Relaxed structures from a DFT study of hexafluorobutadiene adsorbed on hydroxylated bixbyite In2O3(111), with 3.4 bridging OH per nm²

They can include metastable forms and reference structures, such as a clean host or a free molecule. Learned potentials proposed many of the starting structures, and made any amorphous part.

A slab (C4F6H12In48O78), relaxed in r2SCAN+rVV10 with the first 49 atoms held:
148
Lattice="14.3236 0 0 -7.1618 12.4046 0 0 0 32" pbc="T T F"
H 4.276 0.312 5.001
H 11.913 3.546 5
H 5.291 8.563 5
H 0.086 6.326 5.257
H -1.729 9.163 5.256
H 1.632 9.319 5.257
O 4.125 0.157 5.938
O 12.12 3.493 5.937
O 5.232 8.755 5.94
O -0.043 6.332 6.211
O 1.694 9.202 6.211
O -1.659 9.272 6.21
O 3.449 5.996 6.622
O -3.696 6.417 6.621
O 0.241 12.394 6.621
O 8.838 3.029 6.812
O 5.363 3.233 6.812
O 7.277 6.14 6.812
O 10.528 0.131 6.859
O 2.008 3.218 6.858
O 8.942 9.053 6.859
In -1.904 5.331 7.169
In 3.492 8.091 7.17
In -1.595 11.385 7.169
In 3.666 1.933 7.328
In 7.031 1.986 7.265
In 10.812 2.209 7.328
In 9.084 5.096 7.264
In 5.364 5.319 7.264
In 7 8.26 7.328
In -0.003 8.269 7.389
In 1.7 5.216 7.525
In -3.497 8.32 7.525
In 1.79 11.269 7.525
In 0.347 2.245 7.673
In -5.394 10.978 7.673
In 5.04 11.583 7.672
O 1.87 0.644 7.817
O 12.826 1.298 7.816
O 6.782 10.46 7.818
O -0.257 4.351 8.133
O 3.517 10.007 8.134
O -3.268 10.448 8.133
O 5.279 0.783 8.196
O 11.002 4.181 8.196
O 5.197 7.437 8.195
O -1.653 7.294 8.305
O 1.667 7.327 8.305
O -0.021 10.185 8.306
O 7.298 2.263 9.347
O 5.405 4.972 9.387
O 8.711 5.203 9.371
O 10.535 1.84 9.557
O 3.478 2.377 9.57
O 7.438 8.158 9.558
O 1.97 4.929 9.727
O -3.882 8.266 9.704
O 1.938 11.662 9.697
O 0.29 2.033 9.841
O -5.551 11.12 9.857
O 5.276 11.623 9.857
In 2.045 0.869 10.134
In 12.544 1.343 10.148
In 6.909 10.163 10.098
In 5.38 1.322 10.184
In 10.492 4.034 10.215
In 5.54 7.037 10.225
In -0.003 4.169 10.299
In -3.543 10.331 10.277
In 3.545 10.323 10.251
In 7.145 4.119 10.38
In 1.793 7.011 10.431
In 0.241 10.497 10.434
In 8.751 1.194 10.508
In 8.945 6.996 10.464
In -2.004 7.365 10.468
In 3.791 4.232 10.572
O -1.599 9.489 10.79
O -0.202 6.294 10.916
O 5.207 9.019 10.921
O 1.88 9.072 10.861
O -3.27 12.383 10.936
O -1.945 3.39 10.951
O 6.841 0.094 11.088
O 10.847 5.939 11.172
O 3.704 6.47 11.304
O 5.57 3.051 11.446
O 8.872 3.284 11.43
O 6.921 5.968 11.488
O 12.654 0.898 12.29
O 1.631 0.951 12.28
O 0.3 3.9 12.398
O -3.836 10.177 12.448
O 7.289 10.383 12.358
O 3.638 10.675 12.375
O 8.99 7.483 12.522
O 9.06 0.746 12.598
O 3.417 4.105 12.684
O 0.259 10.342 12.744
O -1.808 7.589 12.922
In 5.406 9.643 12.928
In -1.767 9.658 12.974
In -1.679 3.027 13.091
In -0.205 5.998 13.129
O 1.487 7.346 13.116
In 2.049 9.408 13.123
In -3.717 12.31 13.074
In 0.018 0.002 13.2
In 7.136 0.039 13.23
In 3.151 6.08 13.409
In 7.587 6.13 13.418
In -3.525 6.303 13.359
In 10.862 0.133 13.471
In 1.829 2.89 13.454
In 8.995 2.861 13.496
In 5.179 2.962 13.508
In 8.902 9.333 13.478
O -1.912 4.995 13.823
O -1.874 11.599 13.824
O 7.034 2.075 13.945
O 9.178 4.953 13.938
O 3.56 1.758 14.063
O 10.918 2.185 14.058
O 6.832 8.109 14.188
O 4.198 8.433 14.157
O 5.946 5.029 14.335
O 5.502 11.477 14.343
O 0.01 1.913 14.396
O -5.489 11.366 14.417
O 1.442 4.885 14.517
O 2.311 11.106 14.607
O -4.202 8.069 14.743
H -0.139 1.946 15.349
C 4.689 7.854 15.301
H 5.564 11.193 15.262
C 5.209 5.206 15.433
C 4.22 6.356 15.352
C 6.233 8.153 15.384
H -5.372 11.51 15.364
F 4.371 4.038 15.527
H 1.581 5.068 15.454
H 2.428 10.9 15.541
H -4.088 8.127 15.696
F 6.394 9.434 15.909
F 6.862 7.357 16.277
F 3.354 6.212 16.436
F 4.139 8.489 16.403
F 5.924 5.112 16.579

A slab (C4F6H12In48O78), relaxed in r2SCAN+rVV10 with the first 49 atoms held:
148
Lattice="14.3236 0 0 -7.1618 12.4046 0 0 0 32" pbc="T T F"
H 4.276 0.312 5.001
H 11.913 3.546 5
H 5.291 8.563 5
H 0.086 6.326 5.257
H -1.729 9.163 5.256
H 1.632 9.319 5.257
O 4.125 0.157 5.938
O 12.12 3.493 5.937
O 5.232 8.755 5.94
O -0.043 6.332 6.211
O 1.694 9.202 6.211
O -1.659 9.272 6.21
O 3.449 5.996 6.622
O -3.696 6.417 6.621
O 0.241 12.394 6.621
O 8.838 3.029 6.812
O 5.363 3.233 6.812
O 7.277 6.14 6.812
O 10.528 0.131 6.859
O 2.008 3.218 6.858
O 8.942 9.053 6.859
In -1.904 5.331 7.169
In 3.492 8.091 7.17
In -1.595 11.385 7.169
In 3.666 1.933 7.328
In 7.031 1.986 7.265
In 10.812 2.209 7.328
In 9.084 5.096 7.264
In 5.364 5.319 7.264
In 7 8.26 7.328
In -0.003 8.269 7.389
In 1.7 5.216 7.525
In -3.497 8.32 7.525
In 1.79 11.269 7.525
In 0.347 2.245 7.673
In -5.394 10.978 7.673
In 5.04 11.583 7.672
O 1.87 0.644 7.817
O 12.826 1.298 7.816
O 6.782 10.46 7.818
O -0.257 4.351 8.133
O 3.517 10.007 8.134
O -3.268 10.448 8.133
O 5.279 0.783 8.196
O 11.002 4.181 8.196
O 5.197 7.437 8.195
O -1.653 7.294 8.305
O 1.667 7.327 8.305
O -0.021 10.185 8.306
O 5.463 4.939 9.34
O 7.325 2.202 9.36
O 8.727 5.179 9.353
O 3.487 2.356 9.53
O 7.452 8.216 9.538
O 10.549 1.832 9.577
O 1.942 4.911 9.706
O -3.875 8.263 9.726
O 1.929 11.647 9.71
O 5.24 11.65 9.849
O 0.307 2.063 9.855
O -5.553 11.139 9.854
In 2.06 0.875 10.15
In 12.574 1.359 10.094
In 6.878 10.198 10.145
In 5.405 1.305 10.192
In 10.483 4.005 10.202
In 5.582 7.067 10.2
In 0.004 4.184 10.299
In -3.547 10.331 10.322
In 3.552 10.331 10.301
In 7.16 4.11 10.377
In 0.173 10.481 10.378
In 8.764 1.167 10.547
In 3.814 4.23 10.462
In 1.815 6.977 10.454
In 8.893 6.982 10.459
In -2.046 7.365 10.466
O -0.261 6.286 10.809
O 5.178 9.039 10.94
O 1.774 9.122 10.908
O -3.249 12.391 10.937
O -1.917 3.412 10.966
O -1.581 9.476 11.047
O 3.784 6.446 11.131
O 6.863 0.003 11.164
O 10.829 5.87 11.163
O 5.609 3.027 11.41
O 8.88 3.246 11.422
O 7.018 6.021 11.393
O 12.759 0.932 12.224
O 1.656 1.036 12.307
O 7.149 10.5 12.312
O -4.014 10.239 12.434
O 3.32 4.091 12.471
O 9.008 7.505 12.488
O 3.647 10.675 12.495
O 0.212 4.053 12.572
O 9.055 0.726 12.678
O 1.592 7.048 12.763
O -1.932 7.372 12.85
In -0.215 6.108 12.997
In 2.203 9.097 13.035
In -1.592 2.973 13.054
In 5.393 9.403 13.101
In -3.691 12.368 13.08
In 0.061 0.001 13.226
In 11.002 0.223 13.241
In 7.089 0.092 13.291
In 3.546 6.076 13.34
In 10.563 6.319 13.263
In -2.202 9.442 13.296
In 8.67 9.347 13.441
In 8.949 2.935 13.497
In 1.91 2.962 13.507
In 5.205 3.195 13.475
In 7.264 6.293 13.47
O -1.857 11.485 13.72
O 3.872 8.143 13.825
O 0.879 10.533 13.813
O 7.019 2.131 13.949
O 10.944 2.268 13.883
O 8.991 5.051 13.924
O 5.485 5.244 13.908
O 3.686 1.835 14.049
O 6.927 8.305 14.075
O -1.968 4.965 14.265
O 0.028 1.96 14.399
O -5.492 11.443 14.426
O 5.463 11.555 14.396
H 0.306 10.1 14.481
O -3.918 8.477 14.558
O 2.247 4.803 14.676
O -0.919 9.026 15.115
F 0.046 6.944 15.16
H -0.15 2.036 15.344
H 5.476 11.505 15.359
H -5.438 11.589 15.377
H -3.845 8.566 15.515
C -1.878 4.878 15.602
H 1.931 5.032 15.555
C -0.697 8.03 15.868
F -0.573 4.587 15.966
F 11.734 3.819 16.074
C -2.384 6.102 16.362
C -1.89 7.336 16.468
F 0.188 8.313 16.88
F 10.761 5.877 16.954
F -2.619 8.219 17.179
